With r2SCAN+U fit to orders, we obtain for rhombohedral CrVO3 (chromium vanadium oxide) (R-3, rhombohedral) (transition: Néel) a paramagnetic Curie temperature θp by total-energy mapping of magnetic orders of -53 K, a magnon bandwidth from energy mapping of 58 meV and a spin-wave velocity vsw from exchange constants fitted to different magnetic orders of 7.2 km s⁻¹. Calculations on tetragonal P (I4/mmm, tetragonal) with optB86b-vdW yield a volumetric mass density of 3.40 g cm⁻³, an energy relative to competing phases of 105 meV atom⁻¹ and a D(EF) of 0.36 per eV per atom. In the lab, P (P4 molecular solid) shows a density of 1.82 g/cm³ (298 K). With r²SCAN, we obtain for orthorhombic Hf-Co-In compound Hf2Co2In (Cmmm, orthorhombic) a volume per atom of 17.4 Å³ per atom. Calculations on rhombohedral MgSiF6 (R-3, rhombohedral) with r2SCAN0 yield a calculated smallest valence-to-conduction band separation at the same k-point of 11.91 eV, a volumetric mass density of 3.11 g cm⁻³ and an energy relative to competing phases of -72 meV atom⁻¹. Calculations on orthorhombic CaCo4O5 (calcium cobalt oxide) (Pnnm, orthorhombic) with r2SCAN+U yield a volumetric mass density of 4.62 g cm⁻³. Calculations on NiFe2O4 (C2/m) with r2SCAN+U yield a volumetric mass density of 5.35 g cm⁻³. Experiment gives NiFe2O4 (inverse spinel, Fd-3m) a density of 5.37 g/cm³ (298 K, X-ray density). With r2SCAN+rVV10, we obtain for monoclinic Pd2IBrCl2 (Pc, monoclinic) a volumetric mass density of 5.38 g cm⁻³ and an energy relative to competing phases of 25 meV atom⁻¹. Calculations on hexagonal Ca2BeSi3 (calcium beryllium silicide) (P6/mmm, hexagonal) with r²SCAN yield a volumetric mass density of 2.45 g cm⁻³, an energy of cohesion of 4.13 eV atom⁻¹ and a D(EF) of 0.29 per eV per atom.